{"compound": "a-InGaZnO4 (low density, 5.24 g/cc)", "system": "Zn atom (bonded to 4 O; 3.16 Å from the defect) at an O vacancy holding one H (charge -1; as H on metal; the missing O was bonded to 1 In, 1 Ga and 1 Zn; nearest metals Ga at 1.8 Å, Zn at 2.1 Å, In at 2.3 Å, Zn at 2.9 Å and Zn at 3.2 Å)", "method": "r2SCAN", "remark": "such values missed their lab check; a learned potential made the glass; it may ionize in a larger cell; metals trap two of the electrons, and in HSE06 such forms are almost never as stable as charge +1", "⁶⁷Zn NMR quadrupolar coupling parameter C_Q [MHz]": 20.2, "electric field gradient asymmetry parameter": 0.36}
{"compound": "amorphous In-Ga-Zn oxide (In:Ga:Zn = 2:1:3)", "system": "O atom (bonded to 2 In and 2 Zn; 2.92 Å from the defect) at an O vacancy (charge 0; the missing O was bonded to 2 In and 2 Zn; nearest metals Zn at 1.6 Å, In at 1.7 Å, In at 2.4 Å, Zn at 2.4 Å and Zn at 3.7 Å)", "method": "HSE06 on r2SCAN geometries", "remark": "such values missed their lab check; a learned potential made the glass", "¹⁷O C_Q [MHz]": -3.47}
{"compound": "Ag_5/O-TiN(111) (full O layer on the next N sites)", "system": "unreacted with the surface", "method": "r2SCAN+rVV10", "remark": "this method missed its lab check; the flat form may be barely stable, or a saddle; an idealized termination; the flat form isn't level", "energy of the heaped or upright form less the flat-lying form [eV]": -0.35}
{"compound": "pristine bixbyite Y2O3(111) surface", "system": "reaction Y(acac)2* + Hacac(g) → Y(acac)3* + H* (on O) at a top Y atom (originally bonded to 5 O), 1.94 nm² cell", "method": "rev-vdW-DF2//r2SCAN+rVV10", "remark": "not checked against measurements; a state may be metastable", "reaction energy of ligand uptake [eV]": -1.78}
{"compound": "amorphous SiO2 with 4.1 OH/nm²", "system": "reaction O-H* + MoOF4 → O-MoOF3* + HF at a full inhibitor layer of (dimethylamino)trimethylsilane (bound by SiMe3(NMe2) + H* → SiC3H9* + C2H7N; 2.8 per nm²), less one molecule per cell,, 1.45 nm² cell", "method": "r2SCAN+rVV10", "remark": "one patch of a glass that a learned potential made; the slab has a lower form", "d_TS(H–F), reacting atoms [Å]": 1.20, "d_TS(Mo–O), reacting atoms [Å]": 2.06, "d_TS(O–H), reacting atoms [Å]": 1.19, "d_TS(Mo–F), reacting atoms [Å]": 2.16}
{"compound": "gas-phase reaction Mg(iBu)Cl → MgCl + iBu", "method": "a collision-limit estimate on ωB97M(2)//PBE0-D3(BJ)", "remark": "not checked against measurements", "log10 of an upper bound on the high-pressure rate constant in s⁻¹ at 200 °C": -8.5, "log10 of an upper bound on the high-pressure rate constant in s⁻¹ at 300 °C": -3.7, "log10 of an upper bound on the high-pressure rate constant in s⁻¹ at 400 °C": -0.4}
{"compound": "elementary step SiF3I* + * → SiF2I* + F* on C54-TiSi2(111) with Si termination", "method": "harmonic transition-state theory on rev-vdW-DF2", "remark": "this method missed its lab check on barriers; a lower path, on which other bonds change too, may exist; only an estimate, as no saddle converged", "log10 of the forward rate constant in s⁻¹ at 200 °C": 3.9, "log10 of the forward rate constant in s⁻¹ at 300 °C": 5.4, "log10 of the forward rate constant in s⁻¹ at 400 °C": 6.3, "log10 of the reverse reaction rate per site in s⁻¹ at unit coverages and 300 °C": 1.7, "common logarithm of the reaction probability per molecule striking the surface from the gas at 300 °C": -8.4}
{"compound": "gaseous Nb(OEt)5", "system": "name: pentaethoxoniobium", "method": "ωB97X-D3(BJ)", "shortest center-to-ligand Nb-O distance [Å]": 1.888, "maximum centre-to-ligand Nb–O distance [Å]": 1.913, "smallest O–Nb–O bond angle [deg]": 86, "maximum bond angle θ(O-Nb-O) [deg]": 171}
{"compound": "dissociative electron attachment to gas-phase Ag(C2H4) giving Ag⁻ + C2H4", "method": "CCSD(T)//ωB97X-D3(BJ)", "remark": "not checked against measurements", "thermochemical threshold at 0 K [eV]": -1.19}
{"compound": "MoC", "space_group": "P-6m2", "system": "dissolved Al, rich limits set by the pure elements or spontaneous vacancies, ignoring other compounds", "method": "r2SCAN", "remark": "not checked against measurements", "equilibrium activation energy for diffusion by the interstitial mechanism, relative to its most stable site (Mo-rich limit) [eV]": 4.76, "equilibrium activation energy for diffusion by the interstitial mechanism, relative to its most stable site (C-rich limit) [eV]": 5.19}
{"compound": "amorphous Si3N4 with 4.3×10¹⁴ cm⁻² NH2 and 4.3×10¹⁴ cm⁻² NH", "system": "tetrakis(dimethylamido)zirconium adsorbed, 1.16 nm² cell", "method": "transition-state theory on optB88-vdW//r2SCAN+rVV10", "remark": "not checked against measurements; one patch of a glass that a learned potential made; the slab has a lower form", "E_a(molecular desorption, 250 °C) in the Arrhenius rate law [eV]": 1.23, "common logarithm of k_des in s⁻¹ for the molecularly adsorbed species leaving intact at 150 °C": 6.2, "common logarithm of k_des in s⁻¹ for the molecularly adsorbed species leaving intact at 250 °C": 9.0, "common logarithm of k_des in s⁻¹ for the molecularly adsorbed species leaving intact at 350 °C": 10.9, "common logarithm of k_des in s⁻¹ for the molecularly adsorbed species leaving intact at 450 °C": 12.3}
{"compound": "SiO2 on Si(110)", "system": "Si atom (bonded to 3 O at 1.63 to 1.64 Å and 1 Si at 2.38 Å; 1.4 Å from the defect's centre; 5.4 Å into the amorphous SiO2 from the interface) at an O vacancy (charge 0; 4.7 Å into the amorphous SiO2 from the interface) in a stack", "method": "r2SCAN ΔSCF on HSE06 geometries", "remark": "atoms' shifts narrowly missed their lab check; one small model of the interface; the frozen core made Si's shifts 12% too large in test molecules", "ΔE_B(Si 2p) relative to the same atom in the defect-free system [eV]": -0.77}